Simulation summary

Crystal  Case  Theory  Remark  Result
CCHCH$_2$CCCHCHC(a) → CCH$_2$CHC(a) + CCHCHC(a) on oxygen-precovered rhodium (211) at 5.6 O nm⁻²  simulation cell of 1.07 nm² in the surface plane  harmonic transition-state theory on rev-vdW-DF2  this method missed its lab check on clean surfaces' barriers; the surface itself rearranges; the layer rearranges into a higher form than its reference, and a lower one may exist; the barrier may be too high, as the path starts above the reactants' lowest state; the saddle has no imaginary mode on a rigid slab; the search may have missed a lower arrangement of the layer  log10 of the forward rate constant in s⁻¹ (200 °C) -3.0; log10 of the forward rate constant in s⁻¹ (300 °C) -0.2; log10 of the forward rate constant in s⁻¹ (400 °C) 1.8
the reaction IrF6* → IrF5* + F* on Ir(111) precovered with 15.5 Zn per nm²  1.03 nm² cell  harmonic transition-state theory on RPBE//rev-vdW-DF2  may be too fast, as any rise to the separated fragments isn't counted  log10 of the forward rate constant in s⁻¹ (200 °C) 11.6; log10 of the forward rate constant in s⁻¹ (300 °C) 11.9; log10 of the forward rate constant in s⁻¹ (400 °C) 12.1; log10 of the reaction probability per collision from the gas (300 °C) 0.0